- Ru (space group P63/mmc), Mo randomly substituted for Ru, 3.1 defects per 100 lattice sites: GGA-PBEsol density 12.6 g/cm³, volume change from the perfect crystal with as many sites (uncertain by 0.5 points or more) 0.4 %